- HgSnSe [Cmme], (021) surface: r2SCAN+rVV10 work function 4.14 eV